α-cristobalite SiO2(101) with 4.9 single silanols per nm², reaction O-InMe2* + H2Se → O-InMe(SeH)* + CH4 (co-reactant's ligand exchange; following O-H* + InMe3 → O-InMe2* + CH4; the grafted In is bonded to one O and one OH of the surface), 1.63 nm² cell
functional: transition-state theory on rev-vdW-DF2//r2SCAN+rVV10
remark: r2SCAN+rVV10 missed its lab check on barriers
log10(r/s⁻¹) per free site from the gas at 1 Torr and 100 °C: -2.9
log10(r/s⁻¹) per free site from the gas at 1 Torr and 200 °C: -1.9
log10(r/s⁻¹) per free site from the gas at 1 Torr and 300 °C: -1.2
log10(r/s⁻¹) per free site from the gas at 1 Torr and 400 °C: -0.7
log_10 k(100 °C) for barrier crossing by the adsorbed reactant (k in s⁻¹): 1.5
log_10 k(200 °C) for barrier crossing by the adsorbed reactant (k in s⁻¹): 3.6

Cl-terminated Ge(110), reaction PH3(g) + Cl* → PH2* + HCl(g) (exchange with a surface group; the two bonds swap partners) at a surface Ge atom, surface supercell of 1.36 nm²
functional: transition-state theory on HSE06-D3(BJ)//r2SCAN+rVV10
remark: not checked against measurements; includes the strain of a crowded layer
log10(rate/s⁻¹) per free site from the gas at 1 Torr, 300 °C: -15.4
log10(rate/s⁻¹) per free site from the gas at 1 Torr, 400 °C: -12.8
log10(rate/s⁻¹) per free site from the gas at 1 Torr, 500 °C: -10.9
base-10 logarithm of the rate constant (s⁻¹) at 300 °C, with the adsorbed state as the initial state: -8.3